| formula | symmetry | case | functional | result |
|---|---|---|---|---|
| Cd1 Li1 Se3 Tl1 | Cm, no. 8 | (010)-oriented surface | r²SCAN+rVV10 | ionization potential (IP) 5.97 eV |
| P4 Rb2 Si1 Zn3 | Ibam, no. 72 | - | r²SCAN+rVV10 | total magnetic moment per atom 0.00 μB per atom |